Simulation summary

Compound & Space group & Case & Method & Result \\
\hline
GeSi$_7$ & P$\bar{4}$m2 & Bi dopant on a Ge site, 1 out of 4 & r2SCAN & length of lattice vector a 3.899 angstrom; c 10.96 angstrom; average distance from the dopant site to its 4 nearest neighbors 2.635 angstrom; relative variation of the volume per atom 1.832 % \\
Mg5Si3 & I4/mcm & Pb substituting for Mg (5-fold site), 1 in 40 & PBEsol & length of lattice vector a 6.757 angstrom; c 13.53 angstrom; average distance from the dopant site to its 5 nearest neighbors 2.999 angstrom; relative variation of the volume per atom 0.860 % \\
HfIr$_9$Sc$_2$ & P4/mmm & Pt dopant on an Ir site (site 1 of 4), 1 out of 18 & r2SCAN & length of lattice vector a 3.931 angstrom; c 11.78 angstrom; average distance from the dopant site to its 12 nearest neighbors 2.785 angstrom; relative variation of the volume per atom 0.195 % \\
cadmium metastannate (CdSnO$_3$) & Pnma & Ga dopant on a Sn site, 1 out of 8 & r2SCAN & length of lattice vector a 5.587 angstrom; b-axis length 7.872 angstrom; c 5.445 angstrom; average distance from the dopant site to its 6 nearest neighbors 2.011 angstrom; relative variation of the volume per atom -1.199 % \\
Hf$_2$S$_4$Se$_2$Ta & P$\bar{3}$m1 & P dopant on a S site (site 2 of 2), 1 out of 16 & r2SCAN+D3(BJ) & length of lattice vector a 3.581 angstrom; c 17.80 angstrom; average distance from the dopant site to its 3 nearest neighbors 2.548 angstrom; relative variation of the volume per atom -1.170 % \\
Cd$_2$PbSrTe$_4$ & P2/m & - & r2SCAN & length of lattice vector a 7.783 angstrom; b-axis length 4.509 angstrom; c 7.776 angstrom; density ρ 6.644 g cm⁻³; ⟨d$_{NN}$⟩ 3.114 angstrom; mean Cd–neighbor distance (6 nearest neighbors) 3.080 angstrom \\
MoSSe$_3$W & Pmm2 & - & r2SCAN+rVV10 & length of lattice vector a 3.271 angstrom; b-axis length 12.98 angstrom; c 5.663 angstrom \\
AuBi$_3$Pd$_{12}$ & P4/mmm & - & r2SCAN & length of lattice vector a 4.064 angstrom; c 16.27 angstrom \\
Sc3TaNb2C6 & C2/m & - & r2SCAN & length of lattice vector a 5.541 angstrom; b-axis length 9.597 angstrom; c 5.615 angstrom; density ρ 6.759 g cm⁻³; ⟨d$_{NN}$⟩ 2.247 angstrom; lattice angle β of the conventional cell 109.2 ° \\
Cd$_3$Se$_3$TeZn & R3m & Cl dopant on a Te site, 1 out of 4 & r2SCAN & length of lattice vector a 8.635 angstrom; c 10.67 angstrom; average distance from the dopant site to its 4 nearest neighbors 2.767 angstrom; relative variation of the volume per atom -0.063 % \\
Cu$_7$Y$_3$Zn$_2$ & C2/m & Ta dopant on an Y site (16-fold site), 1 out of 9 & r2SCAN & length of lattice vector a 8.922 angstrom; b-axis length 5.152 angstrom; c 8.714 angstrom; average distance from the dopant site to its 16 nearest neighbors 3.000 angstrom; relative variation of the volume per atom -1.836 % \\
AuCu$_4$In & F$\bar{4}$3m & - & r2SCAN & length of lattice vector a 6.961 angstrom \\
MoSSe & P3m1 & As dopant on a Se site (site 1 of 3), x_As = 8.33% & r2SCAN+D3(BJ) & length of lattice vector a 3.241 angstrom; c 18.74 angstrom; average distance from the dopant site to its 3 nearest neighbors 2.516 angstrom; relative variation of the volume per atom -0.816 % \\
Ge$_5$Se$_6$ & C2/m & - & PBEsol & length of lattice vector a 6.608 angstrom; b-axis length 11.52 angstrom; c 6.685 angstrom \\
Ga3AlBAs5 & Imm2 & - & r2SCAN & length of lattice vector a 3.861 angstrom; b-axis length 3.871 angstrom; c 27.91 angstrom \\
Se$_2$Ta$_5$ & I4/mmm & - & r2SCAN+D3(BJ) & length of lattice vector a 3.352 angstrom; c 23.27 angstrom; density ρ 13.50 g cm⁻³; ⟨d$_{NN}$⟩ 2.747 angstrom; average interlayer spacing 11.64 angstrom \\